Calculated properties

According to HSE06, near-interfacial V_O defect containing 2 added H atoms, a-SiO2 on a-InGaZnO4 (within non-crystalline InGaZnO4, 0.8 Å from interface no. 1) (remark: one site in one model; a lower structure may be missing; the passivant doesn't stay bonded at the defect; binding against interstitial H probably comes from the glass's unlike sites, not an attraction; includes a wider rearrangement of the stack; an unsure charge correction; its depth differs with its charge; not checked against measurements) has a binding energy (positive if bound) relative to 2 separate atoms of interstitial H 4.1 Å into the amorphous SiO2 (Fermi level at mid-gap of amorphous InGaZnO4) of 2.06 eV.